Calculated properties

antiperovskite Fe₃PdN by RPBE -> elastic constant C44 92.60 GPa, maximum spin magnetic moment on a single atom 2.752 Bohr magnetons, Poisson's ratio (Voigt–Reuss–Hill average) 0.295, aggregate compressional wave velocity VP 6.255 km s⁻¹, transverse wave speed cT in a polycrystalline solid 3.373 km s⁻¹, Debye temperature ΘD from the average sound velocity 489.6 K
Fe₃SnSi (R3m) by PET-OMat-S (machine-learned potential) -> elastic constant C44 48.40 GPa
TaS₄ (P4/mcc) by PET-OMat-S (machine-learned potential) -> elastic constant C44 41.73 GPa, Poisson's ratio (Voigt–Reuss–Hill average) 0.164, aggregate compressional wave velocity VP 4.826 km s⁻¹, transverse wave speed cT in a polycrystalline solid 3.059 km s⁻¹, Debye temperature ΘD from the average sound velocity 378.3 K
Zn₂SnHfO₆ (R3) by MACE-MPA-0 (machine-learned potential) -> elastic constant C44 78.16 GPa
anti-NiAs-type NbN by PET-MAD-S 1.6 (machine-learned potential) -> elastic constant C44 172.2 GPa
NaTaSO₂ (P4/mmm) by MACE-MPA-0+D3(BJ) (machine-learned potential) -> elastic constant C44 46.71 GPa, Poisson's ratio (Voigt–Reuss–Hill average) 0.264, aggregate compressional wave velocity VP 6.576 km s⁻¹, transverse wave speed cT in a polycrystalline solid 3.726 km s⁻¹, Debye temperature ΘD from the average sound velocity 495.1 K
Pb₄MgSnTe₆ (P3̄m1) by MACE-MPA-0 (machine-learned potential) -> elastic constant C44 29.77 GPa
NaBiF₄ (R3̄m) by PET-MAD-S 1.6+D3(BJ) (machine-learned potential) -> elastic constant C44 21.69 GPa, Poisson's ratio (Voigt–Reuss–Hill average) 0.294, aggregate compressional wave velocity VP 3.753 km s⁻¹, transverse wave speed cT in a polycrystalline solid 2.029 km s⁻¹, Debye temperature ΘD from the average sound velocity 275.2 K